Computed values

gaseous Mo(acac)3, name: tris(acetylacetonato)molybdenum | ωB97M-V//ωB97X-D3(BJ) | Mo 4d AO contribution to the ionized MO (vertical ionization) 72 % | O 2p AO contribution to the ionized MO (vertical ionization) 18 % | C 2p AO contribution to the ionized MO (vertical ionization) 7 % | rms radius of the orbital vacated by ionization without geometry relaxation 1.6 Å